Calculated properties

We ran GGA-PBE on neutral Si_Ni in NiSi₂ (space group Fm-3m, No. 225) (24-atom cell, Si-rich) and found that its formation energy E_f is 1.8 eV.
We ran PET-MAD-S 1.6 (machine-learned potential) on a neutral Hf-on-Zr antisite (next to 5 Hf, 1 Sn and 6 Zr) in Hf3Zr4Sn (space group Pmm2) (32-atom cell, from the pure elements) and found that its formation energy E_f is 0.0 eV.
We ran MACE-MPA-0 (machine-learned potential) on neutral Va_O (site 3 of 3) in theta-Al₂O₃ (30-atom cell, O-rich) and found that its formation energy E_f is 7.5 eV.
We ran PET-OMat-S (machine-learned potential) on a neutral Sn vacancy (site 2 of 2) in LiSbSn2O6 (space group R3) (30-atom cell, from the pure elements) and found that its formation energy E_f is 1.9 eV.
When a neutral In vacancy in InGa2As3 (space group Cm) (under +0.8% of biaxial strain in the (10-10) plane ({211} on the underlying cubic axes), 24-atom cell, from the pure elements) is calculated with MACE-MPA-0 (machine-learned potential), the formation energy E_f is 1.8 eV.
We ran DFT-LDA on neutral Se_Te in WTiSe₂Te₂ (space group P-6m2, No. 187) (24-atom cell, from the pure elements) (remark: doubtful: it includes the strain energy of another functional's geometry) and found that its formation energy E_f is -0.9 eV.
We ran DFT-LDA on a neutral N interstitial in fcc Ir (space group Fm-3m) (27-atom cell, from the pure elements) (remark: doubtful: it includes the strain energy of another functional's geometry) and found that its formation energy E_f is 3.0 eV.
When a neutral S-on-Se antisite in Ga4TeSeS2 (space group R3m) (32-atom cell, from the pure elements) is calculated with DFT-LDA, the formation energy E_f is -0.4 eV.
We ran rev-vdW-DF2 on neutral Se_Mo (next to 6 Te) in MoSeTe (space group P-6m2, No. 187) (24-atom cell, from the pure elements) and found that its formation energy E_f is 2.9 eV.
We ran PET-MAD-S 1.6 (machine-learned potential) on a neutral Ge vacancy (site 6 of 7) in Ge7Si (space group P3m1) (32-atom cell, Ge-rich) and found that its formation energy E_f is 2.5 eV.
We ran GGA-PBEsol on neutral Va_Hf in ordered Hf₀.₅Zr₀.₅N (space group P-6m2, No. 187) (36-atom cell, from the pure elements) (remark: doubtful: it includes the strain energy of another functional's geometry) and found that its formation energy E_f is 4.6 eV.
We ran GGA-PBEsol on a neutral K vacancy in KHg2 (space group Imma) (24-atom cell, K-rich) and found that its formation energy E_f is 1.3 eV.